Computed values

Calculations on Ge/Ti(0001) (single adatom) with r2SCAN+rVV10 (remark: this method missed its lab check on barriers) yield a hopping diffusion barrier E_hop along the lowest-barrier direction of 0.070 eV.

With RPBE//rev-vdW-DF2, we obtain for the reaction SiCl2* → SiCl* + Cl* on Si-terminated Mo3Si(110) precovered with 4.4 Cl per nm² (1.35 nm² cell) a forward activation barrier from the adsorbed reactant of 0.57 eV, an activation barrier for the back reaction starting from separately adsorbed products of 0.64 eV and a transition-state energy relative to that on the clean surface, both referenced to the gas phase of 0.29 eV.

With LAK on r2SCAN geometries, we obtain for an H atom (neighbours In at 1.88 Å (which has 4 O), In at 1.98 Å (5 O); nearest O at 2.46 and 2.53 Å) at interstitial H (charge -1; as H on metal; nearest metals In at 1.9 Å, In at 2.0 Å, In at 2.6 Å, In at 3.2 Å and In at 3.5 Å) in amorphous indium zinc oxide with an atomic In:Zn ratio of 1:1 (remark: such values missed their lab check, which had only other elements; a learned potential made the glass; usually not the lowest form at this charge) a NQCC C_Q for ²H of 0.038 MHz and an electric field gradient asymmetry parameter of 0.59.

Calculations on the dissociation of adsorbed SiBr2Cl2 into adsorbed SiBrCl2 and adsorbed Br on the Si-terminated (021) surface of ZrSi2 (c < a < b setting) with harmonic transition-state theory on RPBE//rev-vdW-DF2 (remark: DFT didn't follow the whole path; the reactant is unbound in this method, so this means little) yield a log10 of the rate constant of the forward reaction in s⁻¹ at 200 °C of 6.8, a log10 of the rate constant of the forward reaction in s⁻¹ at 300 °C of 7.8 and a log10 of the rate constant of the forward reaction in s⁻¹ at 400 °C of 8.5.